compound & symmetry & case & theory & remark & result \\
\hline
alpha-quartz SiO2 & P3221 & Ge on Si's site next to Sn on Si's site, charge 0 & r2SCAN meta-GGA & - & QTAIM charge of a single Si atom 4.6 Å away from the defect centre 3.25 e; QTAIM charge of a single O atom 5.1 Å away from the defect centre -1.63 e \\
dimerized Si(100) (2×1) with a monolayer of H, one on each dimer atom & - & surface Si atom (bonded to 3 Si, and to Si of the adsorbate; level with the adsorbate-free surface's top heavy atom) beside the adsorbed product of the step Si-H* + Si2Cl6 → Si-Si(SiCl3)Cl2* + HCl (SiCl3 = trichlorosilyl), areal coverage of 0.85 per square nanometer & r2SCAN on r2SCAN+rVV10 geometries & the product may have lower forms & ground-state q$_{Bader}$(Si) 0.10 e; Bader charge of Si with the core hole (hole charge included) -1.45 e \\